wurtzite cadmium telluride by derived from HSE06, and from the study of doping limits (r²SCAN+rVV10, against HSE06's band edges) -> span between the two doping limits 2.22 eV
high-temperature clinoenstatite (magnesium metasilicate) by DD-RSH-CAM -> calculated band gap 9.08 eV [expt.: MgSiO3 (enstatite, Pbca): band gap 8.8 eV (300 K, normal-incidence specular reflectance)]
calcium pyrovanadate (Ca2V2O7) [C2/m] by r²SCAN -> bulk modulus 79 GPa
Ta2TiC3 [Immm], isolated Cu solute atom by r²SCAN -> heat of solution of Cu 2.42 eV, heat of solution of Cu at saturation 2.42 eV, change of volume by one atom of Cu 8.3 Å³, excess of the heat at saturation over that from the element 0.00 eV
Zn3Rh2Sm [P6/mmm] by r²SCAN+rVV10 -> bulk modulus 133 GPa
In5PdPr [P4/mmm] by r²SCAN -> density 8.03 g/cm³, energy above competing phases 4 meV/atom, states at Fermi level 0.38 per eV per atom
orthorhombic beryllium silicon nitride by DD-r²SCANH -> excess of the least direct gap over the band gap by DD-r2SCANH 0.17 eV
InLa3O6 [Cmc2_1], Cu_{i} by the study of a defect (r²SCAN, against HSE06's band edges) -> defect's formation energy in mid-gap, under the growth that favours it 1.35 eV, interstitial's formation energy in mid-gap, from its element 1.35 eV